Computed values

r2SCAN+rVV10 gives the band of the O-H stretch of OH bonded to Si (one mode per cell) at the reacting site after the step Mo(CO)6 → Mo(CO)5* + CO on α-cristobalite SiO2(101) with 4.9 single silanols per nm² (1.6 nm² cell) (remark: the product may have lower forms) an avg. bond length (stretching bonds) of 0.960 Å and a longitudinal Cartesian force constant between the bonded atoms of 50.7 eV/Å².
r2SCAN+rVV10 predicts that a C atom (in CH3; bonded to 3 H, and to Ga of the surface) of reacted AlMe3 (split into C2H6Al (on O) and CH3 (on Ga)) on a-InGaZnO₄ (6.9 OH/nm²) (coverage 0.86 per nm²) (remark: one small patch, and a learned potential made the glass; the surface is metastable, as it has a lower form; other products may be lower) has a C–H bond length of 1.09 Å, a distance from adsorbate C to the bonded surface Ga atom of 1.95 Å and a vertical offset Δz from the highest non-H atom of the pre-adsorption surface of -0.1 Å.
optB88-vdW//rev-vdW-DF2 gives the SiHF adsorbate on Ru(0001) (remark: the same calculation in rev-vdW-DF2 missed its lab check; a bond is so stretched that an adsorbate may be little more than its pieces; some starts fell apart, so it may be short-lived) an E_f [HF(g)/SiH₄(g)/H₂(g) reference] of -3.05 eV.
HSE06 ΔSCF on r2SCAN+rVV10 geometries predicts that a Cl atom (bonded to Mo, and to Hf of the surface; Cl-Mo 2.46 Å, Cl-surface Hf 2.72 Å) of intact adsorbed MoOCl4 on surface-hydroxylated m-HfO₂(1̄11) (2.3 OH_t and 2.3 OH_br per nm²) (coverage 0.76 per nm²) (remark: not checked against measurements; partly dissociated, with a bond stretched by over 18%; a bond of the surface opens) has a Cl 2p3/2 CLS vs. Mo-bonded Cl in gas-phase MoOCl₄ of -1.99 eV.